First-principles data

Within r2SCAN+rVV10, the reaction O-ZnMe* + O3 → O-Zn(OOOMe)* (oxidant's insertion; following O-H* + ZnMe2 → O-ZnMe* + CH4; the grafted Zn is bonded to one O of the surface) on α-cristobalite SiO2(101) surface with a single-silanol density of 4.9 nm⁻² (surface cell area 1.63 nm²) is found to have a d_Zn-O (new bond, final state) of 1.90 Å and a d_C-O (new bond, final state) of 1.43 Å.

The reaction O-H* + ZnMe2 → O-ZnMe* + CH4 (first ligand exchange) on hydroxylated rutile SnO2(110), with 4.7 terminal OH and 4.7 bridging OH per nm² (1.29 nm² cell) was studied in r2SCAN+rVV10 (remark: sensitive to the slab's thickness), where its d_Zn-O (new bond, final state) equals 1.93 Å.